β-Si3N4(0001) with 6.0 × 10¹⁴ cm⁻² OH and 6.0 × 10¹⁴ cm⁻² NH, trimethoxy(propyl)silane adsorbed, slab cell with a surface area of 1.50 nm² / r²SCAN+rVV10 (remark: the slab has a lower form) / harmonic entropy of adsorption (250 °C, 1 bar) -218 J/(mol K)
OH-terminated amorphous Al2O3 (7.2 OH nm⁻²), reaction C8H11O2Si* + H2 → C8H12O2Si + H* at a full inhibitor layer of trimethoxy(phenyl)silane (bound by SiPh(OMe)3 + H* → SiC8H11O2* + CH4O; 1.8 per nm²), in-plane cell area 1.11 nm², pressure of the gas 10 Pa / transition-state theory on optB88-vdW//r²SCAN+rVV10 (remark: r2SCAN+rVV10 missed its lab check on layers' densities and losses; a higher saddle may lie on the way; one patch of a glass that a learned potential made; the slab has a lower form) / Arrhenius activation energy of the reaction from the adsorbed state (250 °C) 2.07 eV / log10 of the rate constant of the reaction from the adsorbed state in s⁻¹ (250 °C) -9.4 / log10 of the reaction probability per collision (250 °C) -22.7